Simulation summary

Calculations on a gallium monovacancy adjacent to an aluminum substitutional on gallium in hexagonal gallium(III) nitride (charge -3, C1 symmetry, local vibrational mode: the 2nd highest of 5 found about its light atoms, mostly of atoms other than the defect's Al) with HSE06 at r²SCAN's lattice (remark: may lie within the host's longitudinal optical band) yield an ω_harm of 772 cm⁻¹.